Simulation summary

[a dielectric-dependent hybrid + spin-orbit coupling] SrₓPb₁₋ₓZrO₃ (x = 0.5)/KNbO₃ heterostructure, coherently strained to (001)-oriented PrScO₃: valence band offset E_v(Sr₀.₅Pb₀.₅ZrO₃) − E_v(KNbO₃) = 0.844 eV, computed E_g(Sr₀.₅Pb₀.₅ZrO₃) = 4.13 eV, computed E_g(KNbO₃) = 2.82 eV
[HSE06 + spin-orbit coupling] Ge/InₓGa₁₋ₓAs (x = 0.1875) heterostructure, coherently strained to (110)-oriented Ge: valence band offset E_v(Ge) − E_v(In₀.₁₈₇₅Ga₀.₈₁₂₅As) = 0.463 eV, computed E_g(Ge) = 0.716 eV, computed E_g(In₀.₁₈₇₅Ga₀.₈₁₂₅As) = 1.06 eV
[a dielectric-dependent hybrid + spin-orbit coupling] CaₓPb₁₋ₓHfO₃ (x = 0.5)/SrZrₓHf₁₋ₓO₃ (x = 0.75) heterostructure, coherently strained to (001)-oriented Ba₀.₅Sr₀.₅Hf₀.₂₅Sn₀.₇₅O₃: valence band offset E_v(Ca₀.₅Pb₀.₅HfO₃) − E_v(SrZr₀.₇₅Hf₀.₂₅O₃) = 1.37 eV, computed E_g(Ca₀.₅Pb₀.₅HfO₃) = 4.42 eV, computed E_g(SrZr₀.₇₅Hf₀.₂₅O₃) = 6.03 eV
[a dielectric-dependent hybrid + spin-orbit coupling] β-AlGaO₃/β-AlInₓGa₁₋ₓO₃ (x = 0.25) heterostructure, coherently strained to (001)-oriented β-Ga₂O₃ (remark: this method failed a lab check: barrier for holes): valence band offset E_v(β-AlGaO₃) − E_v(β-AlIn₀.₂₅Ga₀.₇₅O₃) = 0.0386 eV
[a dielectric-dependent hybrid + spin-orbit coupling] β-Al0.25In0.25Ga1.5O3/β-Al0.75In0.5Ga0.75O3 on β-Al0.25In0.25Ga1.5O3(001) (remark: this method failed a lab check: barrier for holes): valence band offset E_v(β-Al₀.₂₅In₀.₂₅Ga₁.₅O₃) − E_v(β-Al₀.₇₅In₀.₅Ga₀.₇₅O₃) = -0.0486 eV
[a dielectric-dependent hybrid + spin-orbit coupling] SrₓCa₁₋ₓTiO₃ (x = 0.5)/Ba₀.₅Pb₀.₅Zr₀.₂₅Ti₀.₇₅O₃ heterostructure, coherently strained to (001)-oriented GdScO₃: valence band offset E_v(Sr₀.₅Ca₀.₅TiO₃) − E_v(Ba₀.₅Pb₀.₅Zr₀.₂₅Ti₀.₇₅O₃) = -0.635 eV, computed E_g(Sr₀.₅Ca₀.₅TiO₃) = 3.61 eV, computed E_g(Ba₀.₅Pb₀.₅Zr₀.₂₅Ti₀.₇₅O₃) = 2.67 eV
[a dielectric-dependent hybrid + spin-orbit coupling] SrₓPb₁₋ₓZrO₃ (x = 0.5)/PbZrO₃ heterostructure, coherently strained to (001)-oriented Sr₀.₅Pb₀.₅ZrO₃: valence band offset E_v(Sr₀.₅Pb₀.₅ZrO₃) − E_v(PbZrO₃) = -0.0455 eV, computed E_g(Sr₀.₅Pb₀.₅ZrO₃) = 4.46 eV, computed E_g(PbZrO₃) = 3.60 eV
[HSE06 + spin-orbit coupling] AlₓGa₁₋ₓN (x = 0.1875)/InₓGa₁₋ₓN (x = 0.0625) heterostructure, coherently strained to (101̄0)-oriented Al₀.₁₈₇₅Ga₀.₈₁₂₅N (remark: this method failed a lab check: barrier for holes): valence band offset E_v(Al₀.₁₈₇₅Ga₀.₈₁₂₅N) − E_v(In₀.₀₆₂₅Ga₀.₉₃₇₅N) = -0.229 eV
[a dielectric-dependent hybrid + spin-orbit coupling] β-(AlₓGa₁₋ₓ)₂O₃ (x = 0.375)/β-(AlₓGa₁₋ₓ)₂O₃ (x = 0.75) heterostructure, coherently strained to (001)-oriented β-Al₀.₇₅Ga₁.₂₅O₃ (remark: this method failed a lab check: barrier for holes): valence band offset E_v(β-Al₀.₇₅Ga₁.₂₅O₃) − E_v(β-Al₁.₅Ga₀.₅O₃) = 0.225 eV
[a dielectric-dependent hybrid + spin-orbit coupling] CaSnO₃/BaTiO₃ heterostructure, coherently strained to (001)-oriented SrTiO₃: valence band offset E_v(CaSnO₃) − E_v(BaTiO₃) = -1.11 eV, computed E_g(CaSnO₃) = 5.19 eV, computed E_g(BaTiO₃) = 3.20 eV
[a dielectric-dependent hybrid + spin-orbit coupling] SrZrO₃/KNbO₃ heterostructure, coherently strained to (001)-oriented PrScO₃: valence band offset E_v(SrZrO₃) − E_v(KNbO₃) = -0.573 eV, computed E_g(SrZrO₃) = 5.88 eV, computed E_g(KNbO₃) = 2.82 eV
[a dielectric-dependent hybrid + spin-orbit coupling] β-AlₓIn₁₋ₓGaO₃ (x = 0.75)/β-Al₀.₂₅In₀.₅Ga₁.₂₅O₃ heterostructure, coherently strained to (010)-oriented β-Al₀.₅In₀.₅GaO₃ (remark: this method failed a lab check: barrier for holes): valence band offset E_v(β-Al₀.₇₅In₀.₂₅GaO₃) − E_v(β-Al₀.₂₅In₀.₅Ga₁.₂₅O₃) = -0.0885 eV
[a dielectric-dependent hybrid + spin-orbit coupling] β-AlInₓGa₁₋ₓO₃ (x = 0.25)/β-(InₓGa₁₋ₓ)₂O₃ (x = 0.125) heterostructure, coherently strained to (010)-oriented β-AlIn₀.₂₅Ga₀.₇₅O₃ (remark: this method failed a lab check: barrier for holes): valence band offset E_v(β-AlIn₀.₂₅Ga₀.₇₅O₃) − E_v(β-In₀.₂₅Ga₁.₇₅O₃) = -0.0486 eV
[a dielectric-dependent hybrid + spin-orbit coupling] β-Ga₂O₃/β-AlInₓGa₁₋ₓO₃ (x = 0.5) heterostructure, coherently strained to (010)-oriented β-Al₀.₂₅Ga₁.₇₅O₃ (remark: this method failed a lab check: barrier for holes): valence band offset E_v(β-Ga₂O₃) − E_v(β-AlIn₀.₅Ga₀.₅O₃) = 0.0271 eV
[a dielectric-dependent hybrid + spin-orbit coupling] β-(InₓGa₁₋ₓ)₂O₃ (x = 0.25)/β-Ga₂O₃ heterostructure, coherently strained to (010)-oriented β-In₀.₂₅Ga₁.₇₅O₃ (remark: this method failed a lab check: barrier for holes): valence band offset E_v(β-In₀.₅Ga₁.₅O₃) − E_v(β-Ga₂O₃) = 0.00959 eV
[a dielectric-dependent hybrid + spin-orbit coupling] KTaO₃/K₀.₅Na₀.₅Ta₀.₂₅Sb₀.₇₅O₃ heterostructure, coherently strained to (001)-oriented NdScO₃: valence band offset E_v(KTaO₃) − E_v(K₀.₅Na₀.₅Ta₀.₂₅Sb₀.₇₅O₃) = 0.256 eV, computed E_g(KTaO₃) = 3.72 eV, computed E_g(K₀.₅Na₀.₅Ta₀.₂₅Sb₀.₇₅O₃) = 3.15 eV
[a dielectric-dependent hybrid + spin-orbit coupling] BaZrₓTi₁₋ₓO₃ (x = 0.5)/BaZrO₃ heterostructure, coherently strained to (001)-oriented La₀.₅Bi₀.₅LuO₃: valence band offset E_v(BaZr₀.₅Ti₀.₅O₃) − E_v(BaZrO₃) = 0.395 eV, computed E_g(BaZr₀.₅Ti₀.₅O₃) = 3.96 eV, computed E_g(BaZrO₃) = 5.23 eV
[HSE06 + spin-orbit coupling] InₓGa₁₋ₓN (x = 0.375)/GaN heterostructure, coherently strained to (0001)-oriented ZnO (remark: this method failed a lab check: barrier for holes): valence band offset E_v(In₀.₃₇₅Ga₀.₆₂₅N) − E_v(GaN) = 0.301 eV
[HSE06 + spin-orbit coupling] MgTe/AlSb heterostructure, coherently strained to (110)-oriented In₀.₃₇₅Al₀.₆₂₅Sb: valence band offset E_v(MgTe) − E_v(AlSb) = -1.30 eV, computed E_g(MgTe) = 3.00 eV, computed E_g(AlSb) = 1.36 eV
[a dielectric-dependent hybrid + spin-orbit coupling] SrSnO₃/SrTiₓGe₁₋ₓO₃ (x = 0.25) heterostructure, coherently strained to (001)-oriented AgTaO₃: valence band offset E_v(SrSnO₃) − E_v(SrTi₀.₂₅Ge₀.₇₅O₃) = -0.903 eV, computed E_g(SrSnO₃) = 4.67 eV, computed E_g(SrTi₀.₂₅Ge₀.₇₅O₃) = 4.04 eV
[a dielectric-dependent hybrid + spin-orbit coupling] Ba₀.₅Ca₀.₅Zr₀.₅Hf₀.₅O₃/BaSnO₃ heterostructure, coherently strained to (001)-oriented BaSnO₃: valence band offset E_v(Ba₀.₅Ca₀.₅Zr₀.₅Hf₀.₅O₃) − E_v(BaSnO₃) = 0.0535 eV, computed E_g(Ba₀.₅Ca₀.₅Zr₀.₅Hf₀.₅O₃) = 5.80 eV, computed E_g(BaSnO₃) = 3.03 eV
[a dielectric-dependent hybrid + spin-orbit coupling] BaTiO₃/BaSnₓTi₁₋ₓO₃ (x = 0.75) heterostructure, coherently strained to (001)-oriented SrZr₀.₂₅Sn₀.₇₅O₃: valence band offset E_v(BaTiO₃) − E_v(BaSn₀.₇₅Ti₀.₂₅O₃) = 0.684 eV, computed E_g(BaTiO₃) = 3.09 eV, computed E_g(BaSn₀.₇₅Ti₀.₂₅O₃) = 4.45 eV
[HSE06 + spin-orbit coupling] In₀.₃₁₂₅Al₀.₃₁₂₅Ga₀.₃₇₅N/AlₓGa₁₋ₓN (x = 0.3125) heterostructure, coherently strained to (101̄0)-oriented ZnO (remark: this method failed a lab check: barrier for holes): valence band offset E_v(In₀.₃₁₂₅Al₀.₃₁₂₅Ga₀.₃₇₅N) − E_v(Al₀.₃₁₂₅Ga₀.₆₈₇₅N) = 0.0702 eV
[HSE06 + spin-orbit coupling] Al0.75Ga0.25N/In0.0625Al0.6875Ga0.25N on GaN(0001) (remark: this method failed a lab check: barrier for holes): valence band offset E_v(Al₀.₇₅Ga₀.₂₅N) − E_v(In₀.₀₆₂₅Al₀.₆₈₇₅Ga₀.₂₅N) = -0.0115 eV
[HSE06 + spin-orbit coupling] Si/Si₁₋ₓSnₓ (x = 0.125) heterostructure, coherently strained to (001)-oriented Si₀.₈₇₅Sn₀.₁₂₅: valence band offset E_v(Si) − E_v(Si₀.₈₇₅Sn₀.₁₂₅) = -0.162 eV, computed E_g(Si) = 0.708 eV, computed E_g(Si₀.₈₇₅Sn₀.₁₂₅) = 0.829 eV
[a dielectric-dependent hybrid + spin-orbit coupling] Sr0.5Pb0.5GeO3/NaTa0.5Nb0.5O3 on Sr0.5Pb0.5GeO3(001): valence band offset E_v(Sr₀.₅Pb₀.₅GeO₃) − E_v(NaTa₀.₅Nb₀.₅O₃) = 1.20 eV, computed E_g(Sr₀.₅Pb₀.₅GeO₃) = 1.28 eV, computed E_g(NaTa₀.₅Nb₀.₅O₃) = 3.96 eV
[a dielectric-dependent hybrid + spin-orbit coupling] Sr0.5Ca0.5SnO3/BaTiO3 on BaTiO3(001): valence band offset E_v(Sr₀.₅Ca₀.₅SnO₃) − E_v(BaTiO₃) = -1.01 eV, computed E_g(Sr₀.₅Ca₀.₅SnO₃) = 4.65 eV, computed E_g(BaTiO₃) = 3.19 eV
[HSE06 + spin-orbit coupling] In₀.₉₃₇₅Al₀.₀₆₂₅As₀.₈₇₅Sb₀.₁₂₅/In₀.₃₁₂₅Al₀.₃₇₅Ga₀.₃₁₂₅As₀.₆₈₇₅Sb₀.₃₁₂₅ heterostructure, coherently strained to (001)-oriented GaSb: valence band offset E_v(In₀.₉₃₇₅Al₀.₀₆₂₅As₀.₈₇₅Sb₀.₁₂₅) − E_v(In₀.₃₁₂₅Al₀.₃₇₅Ga₀.₃₁₂₅As₀.₆₈₇₅Sb₀.₃₁₂₅) = -0.0899 eV, computed E_g(In₀.₉₃₇₅Al₀.₀₆₂₅As₀.₈₇₅Sb₀.₁₂₅) = 0.250 eV
[a dielectric-dependent hybrid + spin-orbit coupling] KₓAg₁₋ₓNbO₃ (x = 0.5)/KTaₓSb₁₋ₓO₃ (x = 0.5) heterostructure, coherently strained to (001)-oriented SrTiO₃: valence band offset E_v(K₀.₅Ag₀.₅NbO₃) − E_v(KTa₀.₅Sb₀.₅O₃) = 1.10 eV, computed E_g(K₀.₅Ag₀.₅NbO₃) = 2.59 eV, computed E_g(KTa₀.₅Sb₀.₅O₃) = 5.48 eV
[a dielectric-dependent hybrid + spin-orbit coupling] LaScO₃/LaAlₓLu₁₋ₓO₃ (x = 0.25) heterostructure, coherently strained to (001)-oriented BaSnO₃: valence band offset E_v(LaScO₃) − E_v(LaAl₀.₂₅Lu₀.₇₅O₃) = -0.378 eV, computed E_g(LaScO₃) = 6.04 eV, computed E_g(LaAl₀.₂₅Lu₀.₇₅O₃) = 6.32 eV
[HSE06 + spin-orbit coupling] AlP/MgS heterostructure, coherently strained to (110)-oriented AlP₀.₈₇₅Sb₀.₁₂₅: valence band offset E_v(AlP) − E_v(MgS) = 1.87 eV, computed E_g(AlP) = 2.16 eV, computed E_g(MgS) = 4.53 eV
[a dielectric-dependent hybrid + spin-orbit coupling] K0.5Na0.5SbO3/KNbO3 on SrTiO3(001): valence band offset E_v(K₀.₅Na₀.₅SbO₃) − E_v(KNbO₃) = -0.554 eV, computed E_g(K₀.₅Na₀.₅SbO₃) = 2.54 eV, computed E_g(KNbO₃) = 2.98 eV